Computed values

HSE06 ΔSCF on r2SCAN geometries predicts that an O atom (of a hydroxyl; neighbours In at 2.18 Å (which has 5 O), In at 2.20 Å (6 O); H at 0.970 Å; 0.97 Å from the defect) at interstitial H (charge +1; as a hydroxyl; nearest metals In at 2.6 Å, In at 2.6 Å, Ga at 2.8 Å, Zn at 3.4 Å and In at 3.5 Å) in amorphous InGaZnO4 of low density (4.75 g/cm³) (remark: a learned potential made the glass; without the cell's charged background, about 0.2 eV higher per unit of positive charge) has an O 1s BE shift vs. mean O BE of the defect-free film of 1.50 eV.

r2SCAN ΔSCF on r2SCAN+rVV10 geometries predicts that an O atom (bonded to H and P; donating an H bond to O; O-P 1.55 Å) of intact adsorbed BuPO3H2 on hydroxylated monoclinic HfO2(-111) surface (2.3 terminal OH/nm², 2.3 bridging OH/nm²) (coverage 0.76 per nm²) (remark: not checked against measurements; at best metastable, as a reacted form is lower) has a core-level O 1s binding-energy shift (relative to O bonded to H and P in gaseous BuPO3H2) of -2.09 eV, an initial-state part of the O 1s shift (relative to O bonded to H and P in gaseous BuPO3H2) of -0.58 eV and a final-state (screening) part of the O 1s shift (relative to O bonded to H and P in gaseous BuPO3H2) of -1.51 eV.

PBEsol ΔSCF on r2SCAN geometries predicts that the lithium-zirconium pair (Li(i)–Zr(Si)) in alpha-quartz O2Si (space group P3221, no. 154) (charge +1, atom: O with 1 Si at 1.63 Å, 1 Li at 1.97 Å and 1 Zr at 1.99 Å, 2.0 Å from the defect) (remark: such values missed their lab check) has an O 1s core-level shift (CLS) referenced to the ideal bulk crystal of 0.42 eV.

LAK ΔSCF on r2SCAN geometries gives the O atom (of those within 4 Å) whose 1s level changes most at interstitial H (charge -1) in amorphous In-Ga-Zn-O (In:Ga:Zn = 1:2:1) (remark: not checked against measurements; a learned potential made the glass; without the cell's charged background, about 0.2 eV higher per unit of positive charge; most sites include a lasting rearrangement of the glass; most sites probably have a lower form) a mean O 1s binding energy of 15 sites minus that of all O atoms in the defect-free film of -0.36 eV, a lowest of 15 site-resolved oxygen 1s binding-energy shifts, with the oxygen mean in the defect-free film taken as zero of -0.88 eV and an O 1s chemical shift with respect to the average O 1s binding energy in the defect-free film, highest of 15 sites of 0.28 eV.

PBEsol ΔSCF on r2SCAN+rVV10 geometries predicts that an O atom (in C3H9HfO3; bonded to C and Hf; one of 3 alike) of the adsorbed product of the step N-H* + Hf(OMe)4 → N-Hf(OMe)3* + MeOH on β-Si3N4 (0001) with surface densities of 6.0 nm⁻² for NH2 and 6.0 nm⁻² for NH (coverage 0.67 per nm²) (remark: not checked against measurements; the product may have lower forms) has an E_B(O 1s) − E_B(O 1s of O bonded to C and Hf in Hf(OMe)4 gas) of -2.41 eV.

LAK ΔSCF on r2SCAN geometries predicts that an O atom (bonded to 1 Al at 1.82 Å, 1 W at 2.13 Å and 1 Zr at 2.18 Å; bonded to the added Al; 2.0 Å into the orthorhombic Hf0.5Zr0.5O2 from the electrode's outer plane that the polarization points towards) at Al on Zr's site (3.1 Å into the orthorhombic Hf0.5Zr0.5O2 from the electrode's outer plane that the polarization points towards) in a stack of orthorhombic Hf0.5Zr0.5O2 between W(001) electrodes with 6.0 more O per nm² (remark: atoms' shifts narrowly missed their lab check; one small model of the interface; the stack has a lower, rebuilt form) has an E_B(O 1s, with defect) − E_B(O 1s, same atom without defect) of -0.13 eV.

r2SCAN ΔSCF gives a hydroxyl's O at interstitial H (charge -1; with two electrons trapped on metals) in amorphous In-Ga-Zn-O (In:Ga:Zn = 4:2:3) (remark: a learned potential made the glass; without the cell's charged background, about 0.2 eV higher per unit of positive charge; most sites may ionize in a larger cell; some sites include a lasting rearrangement of the glass; most sites are probably less stable than at charge +1) an O 1s core-level shift (CLS) averaged over the 3 sites with 3 In as bonded neighbours and referenced to the mean O binding energy in the defect-free film of 1.03 eV and an average O 1s binding energy of the 4 sites bonded to 1 In and 2 Zn minus the average for O in the defect-free film of 1.23 eV.

HSE06 ΔSCF on r2SCAN geometries predicts that Ga on Zn's site next to a vacancy of Zn in wurtzite ZnO (space group P63mc) (charge -1, atom: O with 1 Ga at 1.81 Å and 2 Zn at 1.92 to 1.93 Å, 1.8 Å from the defect) (remark: such values missed their lab check) has an O 1s core-level shift (CLS) referenced to the ideal bulk crystal of -0.58 eV.

PBEsol ΔSCF on HSE06 geometries predicts that an O atom (bonded to 2 Si at 1.63 to 1.64 Å with an angle of 121°; 2.8 Å from the defect's centre; 2.1 Å into the amorphous SiO2 from the interface) at an O vacancy (charge 0; 2.5 Å into the amorphous SiO2 from the interface) in a stack of SiO2-covered Si(110) (remark: atoms' shifts narrowly missed their lab check; one small model of the interface) has an oxygen 1s binding energy minus its average over the interior of the amorphous SiO2 lacking the defect of -0.77 eV, an initial-state (IS) core-level shift ΔE_IS of O 1s, with the mean binding energy inside the defect-free amorphous SiO2 taken as zero of -0.13 eV and a core-hole relaxation contribution to the O 1s chemical shift vs. the defect-free a-SiO2 interior average of -0.64 eV.

HSE06 ΔSCF on r2SCAN geometries gives strontium replacing gallium (SrGa) in beta-Ga2O3 (charge -1, on the Ga site with 6 O at 1.94 to 2.07 Å, atom: O with 2 Ga at 1.78 Å and 1 Sr at 2.26 Å, 2.3 Å from the defect) (remark: such values missed their lab check) an O 1s core-level shift relative to the same site in the perfect crystal of -1.24 eV and an O 1s core-level shift with respect to the site-averaged pristine bulk value of -1.11 eV.

LAK ΔSCF on r2SCAN geometries predicts that an O atom (neighbours Ga at 1.82 Å (which has 4 O), In at 2.09 Å (5 O), In at 2.13 Å (5 O); 2.74 Å from the defect) at an O vacancy (charge +2; the missing O was bonded to 1 In and 2 Ga; nearest metals In at 2.2 Å, Ga at 3.0 Å, Ga at 3.0 Å, Zn at 3.1 Å and Ga at 3.4 Å) in amorphous In-Ga-Zn oxide (In:Ga:Zn = 1:1:2) (remark: not checked against measurements; a learned potential made the glass; without the cell's charged background, about 0.2 eV higher per unit of positive charge) has an O 1s BE shift vs. mean O BE of the defect-free film of 0.04 eV.

r2SCAN ΔSCF on HSE06 geometries predicts that an O atom (bonded to 4 Hf at 2.09 to 2.62 Å; 1.1 Å into the amorphous HfO2 from the interface) in a stack of amorphous Al2O3 with an amorphous HfO2 overlayer (remark: atoms' shifts narrowly missed their lab check; one small model of the interface) has an O 1s core-electron binding energy shift (ΔCEBE), with the a-HfO2 interior average set to zero of 0.68 eV.

HSE06 ΔSCF on r2SCAN geometries predicts that an O atom (neighbours Ga at 1.85 Å (which has 4 O), In at 2.17 Å (5 O), In at 2.23 Å (6 O), In at 2.56 Å (6 O); 2.81 Å from the defect) at interstitial H (charge -1; as H on metal; nearest metals In at 1.9 Å, In at 2.0 Å, Ga at 2.8 Å, Ga at 3.2 Å and In at 3.4 Å) in amorphous In-Ga-O with In:Ga = 3:1 (remark: not checked against measurements; a learned potential made the glass; usually not the lowest form at this charge; without the cell's charged background, about 0.2 eV higher per unit of positive charge) has an O 1s BE shift vs. mean O BE of the defect-free film of -0.05 eV.

r2SCAN ΔSCF on r2SCAN+rVV10 geometries gives an O atom (bonded to C, and to Rh of the surface; accepting an H bond from O) of intact adsorbed acetylacetone (enol) on clean Rh(111) (coverage 1.01 per nm²) (remark: not checked against measurements) a core-level O 1s binding-energy shift (relative to O bonded to C in gaseous Hacac, after adding the adsorbate-free surface's work function) of -1.74 eV, an initial-state part of the O 1s shift (relative to O bonded to C in gaseous Hacac, after adding the adsorbate-free surface's work function) of 1.44 eV and a final-state (screening) part of the O 1s shift (relative to O bonded to C in gaseous Hacac, after adding the adsorbate-free surface's work function) of -3.18 eV.